[DD-RSH-CAM] ordered Mg0.25Zn0.75Se (#215), Nb_Zn, an ordered alloy: distance from the Nb atom to its nearest neighbour, Se (charge 0) = 2.60 Å, displacement of the Nb atom from the lattice site (charge 0) = 0.09 Å
[DD-RSH-CAM] ordered Mg0.125Zn0.875Se (#216), Nb_Mg, an ordered alloy: distance from the Nb atom to its nearest neighbour, Se (charge 0) = 2.56 Å, displacement of the Nb atom from the lattice site (charge 0) = 0.31 Å
[DD-RSH-CAM] ordered Mg0.5Zn0.5Se (#115), Nb_Mg, an ordered alloy: distance from the Nb atom to its nearest neighbour, Se (charge +3) = 2.40 Å, displacement of the Nb atom from the lattice site (charge +3) = 0.01 Å, distance from the Nb atom to its nearest neighbour, Se (charge +2) = 2.46 Å, displacement of the Nb atom from the lattice site (charge +2) = 0.01 Å, distance from the Nb atom to its nearest neighbour, Se (charge 0) = 2.61 Å, displacement of the Nb atom from the lattice site (charge 0) = 0.10 Å